First-principles data

ZrHf$_3$Se$_8$ [#10] | PBE+D3(BJ) | length of lattice vector a: 6.437 Å | lattice parameter b: 3.724 Å | lattice parameter c: 12.14 Å
In$_2$PSb [#166], (11-20) surface, film thickness 6.0 Å | DFT-PBEsol (remark: doubtful: it includes the strain energy of another functional's geometry) | surface energy per unit area: 0.62 J m⁻²
Fe2SSe [P4mm], sheet, 3 layers | rev-vdW-DF2 (remark: doubtful) | mean nearest-neighbour distance: 2.194 Å | geometric thickness (center to center of the outermost atoms): 13.09 Å | average layer-to-layer distance: 5.239 Å
tetragonal bismuthyl iodide [#129], Ge$_\text{Bi}$ center, 1/8 substitution | HSE06@PBE | calculated E$_{LUMO}$ − E$_{HOMO}$: 0.986 eV | net spin magnetisation per cell: 1 Bohr magnetons | largest single-site spin moment (m$_{max}$): 0.202 Bohr magnetons